Computed values

InGaZnO4 (amorphous), Zn atom (bonded to 4 O; to 5 O without the defect; 3.45 Å from the defect) at interstitial H (charge +1; as a hydroxyl; nearest metals Ga at 2.4 Å, Ga at 2.5 Å, Zn at 2.7 Å, Ga at 3.0 Å and Ga at 3.1 Å) by DFT-r2SCAN (remark: such values missed their lab check; a learned potential made the glass) => ⁶⁷Zn NMR quadrupolar coupling parameter C_Q 22.6 MHz, electric field gradient asymmetry parameter 0.33